Calculated properties

AlH2(N(CH3)3) adsorbed on Al-terminated θ-CuAl2(001) by r2SCAN+rVV10//rev-vdW-DF2 (remark: the same calculation in rev-vdW-DF2 missed its lab check) -> E_f (vs. Al(s), CH4(g), NH3(g), H2(g)) 1.43 eV